Calculated properties

r2SCAN meta-GGA gives tetragonal Pb5GeSn4 in I-4m2, No. 119 (under 4 GPa) a DOS near EF (about ±0.2 eV) of 0.148 states/eV per atom.

DFT (PBEsol) gives hexagonal NiBaSe3 in P63/mmc, No. 194 a crystallographic density Dx of 6.270 g/cc, a mean nearest-neighbour distance of 2.591 Å, a c-axis length of 6.147 Å and an average distance from the Se site to its 2 nearest neighbors of 2.418 Å.

GFN1-xTB (tight binding) gives In2Al2AsP3 in P3m1 a volume per atom of 23.7 Å^3/atom.

DFT (PBEsol) predicts that Hf3ZrB2S2 in P3m1 has an elastic modulus C33 of 311.9 GPa, an elastic modulus C44 of 136.4 GPa, a Poisson's ratio νH in the Hill approximation of 0.209, an aggregate compressional wave velocity VP of 5.728 km/s, a transverse elastic wave velocity in the polycrystal of 3.474 km/s and a Debye temperature ΘD from the average sound velocity of 457.8 K.

r2SCAN meta-GGA predicts that rhombohedral FeBiO3 (+2% (10-10) biaxial strain) has a calculated direct gap Eg,dir of 1.980 eV.

DSH predicts that orthorhombic AgLi5H4At2 in C222, No. 21 has a calculated direct gap Eg,dir of 3.486 eV.

DFT (PBEsol) gives rhombohedral AuRb3SeS in R3c, No. 161 (remark: doubtful) a reciprocal of the direction-averaged inverse hole effective mass of 3.922 m₀.

rev-vdW-DF2 predicts that tetragonal Hf2SrPb2O7 in I4/mmm, No. 139 has a conduction-band effective mass of 0.64 m₀.

WC predicts that trigonal Cs3F2Br in P-3m1, No. 164 (-1.5% (10-10) biaxial strain) has a calculated direct gap Eg,dir of 4.205 eV.

HSE06 hybrid DFT gives tetragonal CuPt2Hf in I4/mmm, No. 139 a Debye temperature ΘD from the average sound velocity of 300.8 K.

DFT (PBEsol) gives Zr2PdNi3Al2 in P3m1 a volume per atom of 14.9 Å^3/atom.

r2SCAN meta-GGA predicts that hexagonal InY2RbS4 in P-6m2, No. 187 (-1% (11-20) biaxial strain) (remark: without LO-TO splitting) has an ω_max(Γ) of 313 cm⁻¹.